{"formula": "La3Fe2AlO9", "sg": "Cmmm", "xc": "PET-OMat-S (machine-learned potential)", "volume [Å³ per atom]": 11.9}
{"formula": "Zr₃Sn", "sg": "Fm3̄m", "case": "+4.5% axial strain in the [111] direction", "xc": "SevenNet-0 (machine-learned potential)", "lowest optical phonon at the zone centre (negative if imaginary) [cm⁻¹]": 96.99}
{"formula": "Cd₅HgS₃Se₃", "sg": "Cm", "case": "+1% equibiaxial strain in (001)", "xc": "HSE06@PBE", "theoretical smallest direct gap [eV]": 1.378}
{"formula": "ordered AlSe₀.₂₅S₀.₇₅", "sg": "P6̄m2", "xc": "HSE06", "remark": "doubtful: it includes the strain energy of another functional's geometry", "energy relative to the P3m1 order [meV/atom]": 0.241}